FeB [I4$_1$/amd] was studied in PBEsol, where its lattice parameter a equals 2.899 Å, its c equals 14.84 Å, its crystallographic density D$_x$ equals 7.100 g cm⁻³, its average nearest-neighbor distance ⟨d$_{NN}$⟩ equals 1.954 Å and its Fe–neighbour distance averaged over the 7 closest atoms equals 2.126 Å. In experiments on FeB (Pnma), the density is 6.75 g/cm³.
Lead at the tin position in SnLa$_2$Ge$_2$ [P4/mbm] (on 1 of 6 sublattice sites) was studied in r2SCAN, where its lattice parameter a equals 7.716 Å, its c equals 4.484 Å, its doped-site bond distance d$_{avg}$, averaged over the 4 nearest neighbours equals 3.120 Å and its atomic volume change ΔΩ/Ω$_0$ equals 0.477 %.
ordered Mg$_{0.5}$Cd$_{0.5}$S$_{0.75}$Te$_{0.25}$ [Cmmm] was studied in PBEsol, where its lattice parameter a equals 7.780 Å, its b equals 11.02 Å and its c equals 3.865 Å.
Within r2SCAN, Al$_6$GaSb$_7$ [R3m] is found to have a lattice parameter a of 4.364 Å and a c of 74.83 Å.
Within r2SCAN, CuIr$_3$Y$_4$ [P4/mmm] is found to have a lattice parameter a of 3.396 Å, a c of 14.02 Å, a crystallographic density D$_x$ of 10.22 g cm⁻³, an average nearest-neighbor distance ⟨d$_{NN}$⟩ of 2.954 Å and a Cu–neighbour distance averaged over the 14 closest atoms of 3.197 Å.
Within PBEsol, Pt$_4$La$_3$Ge$_2$Si$_2$ [Immm] is found to have a lattice parameter a of 4.134 Å, a b of 4.273 Å, a c of 25.08 Å, a crystallographic density D$_x$ of 10.48 g cm⁻³, an average nearest-neighbor distance ⟨d$_{NN}$⟩ of 2.638 Å and a La–neighbour distance averaged over the 12 closest atoms of 3.228 Å.
Pd$_2$BaSb$_2$ [P4/nmm] was studied in r2SCAN, where its lattice parameter a equals 4.773 Å, its c equals 10.78 Å, its crystallographic density D$_x$ equals 8.030 g cm⁻³, its average nearest-neighbor distance ⟨d$_{NN}$⟩ equals 2.893 Å and its min. internuclear distance equals 2.726 Å.
Within r2SCAN, cadmium at the zinc position in In$_3$ZnAsTe$_4$ [P1] (on 1 of 4 sublattice sites) is found to have a lattice parameter a of 6.222 Å, a b of 7.604 Å, a c of 7.618 Å, a doped-site bond distance d$_{avg}$, averaged over the 4 nearest neighbours of 2.787 Å and an atomic volume change ΔΩ/Ω$_0$ of 1.056 %.
Within r2SCAN, aluminum at the cobalt position in CoRhTa$_4$ [P4/mcc] (on 1 of 4 sublattice sites) is found to have a lattice parameter a of 6.213 Å, a c of 5.091 Å, a doped-site bond distance d$_{avg}$, averaged over the 10 nearest neighbours of 2.645 Å and an atomic volume change ΔΩ/Ω$_0$ of 1.489 %.
Platinum at the vanadium position in tetragonal scheelite VBiO$_4$ [I4$_1$/a] (on 1 of 4 sublattice sites) was studied in r2SCAN, where its lattice parameter a equals 5.177 Å, its c equals 11.54 Å, its doped-site bond distance d$_{avg}$, averaged over the 4 nearest neighbours equals 1.894 Å and its atomic volume change ΔΩ/Ω$_0$ equals 1.517 %.
Within r2SCAN, Rh$_4$YLaSi$_4$ [P4/mmm] is found to have a lattice parameter a of 4.078 Å and a c of 10.20 Å.
Within r2SCAN, lead at the tin position in ordered ZnSn$_{0.5}$Si$_{0.5}$O$_3$ [C2] (on 1 of 4 sublattice sites) is found to have a lattice parameter a of 10.13 Å, a b of 9.789 Å, a c of 5.575 Å, a doped-site bond distance d$_{avg}$, averaged over the 4 nearest neighbours of 2.072 Å and an atomic volume change ΔΩ/Ω$_0$ of 0.747 %.